Simulation summary

[r2SCAN+rVV10] ZnO with 33.3% cation-site Mg doping in the layered-hexagonal (h-BN-type) phase, layers held planar, clamped to the wurtzite phase's (0001) plane at +3% biaxial strain, one quasi-random Zn32Mg16O48 cell: mean Bader charge of Zn = 1.30 e, mean Bader charge of Mg = 1.74 e, mean Bader charge of O = -1.45 e